## half-Heusler HfPdSn (space group F-43m)
DFT (r2SCAN) results
strongest IR peak position: 189 cm-1
intensity of the strongest infrared line: 388 km/mol
combined IR intensity of all vibrational modes: 489 km/mol
max. polar LO freq.: 206 cm-1

## Nd₃AgSiSe₇ (space group P6₃, #173)
r²SCAN+rVV10 results
298 K rms displacement ⟨u_c²⟩^(1/2) of selenium atoms: 0.091 Å
Se RMS displacement ⊥ c at 298 K: 0.092 Å

## ZrAsO₄ (space group Cm, #8), at 300 K
DFT (r2SCAN) results
intragrain lattice thermal conductivity along a for a grain size of 100 nm: 3.3 W/m·K
κL along b in a single 100 nm grain: 4.5 W/m·K
c-axis lattice thermal conductivity of a single 100 nm grain: 2.2 W/m·K

## MgBeSe₂ (space group Cm, #8)
DFT (r2SCAN) results
remark: signs depend on the cell's orientation
electronic EO coefficient r42^el: 0.29 pm/V
electronic EO coefficient r23^el: 0.29 pm/V
electronic EO coefficient r11^el: -0.55 pm/V
electronic EO coefficient r62^el: 0.20 pm/V
electronic EO coefficient r33^el: -0.35 pm/V
electronic EO coefficient r13^el: -0.32 pm/V